At the DFT (LDA) level, BiRb6As (P4/mmm) shows a volume per atom of 37.1 Å³/atom.
At the DFT (LDA) level, GaBN2 (P-62m) (under 1 GPa pressure) shows a hole effective mass (harmonic mean over directions) of 1.088 m₀.
According to DFT (PBE), Ta2TiCo9 (P-3m1) (+2.4% uniaxial strain along [0001], other dimensions held) has a mean nearest-neighbor separation of 2.549 angstrom, a minimum first-shell distance around Ti of 2.556 angstrom and a largest Ti–ligand distance in the first coordination shell of 2.577 angstrom.
According to r²SCAN+rVV10, Cu3Li3PAs (P3m1) (remark: doubtful: it includes the strain energy of another functional's geometry) has a heat of formation of -0.40 eV atom⁻¹.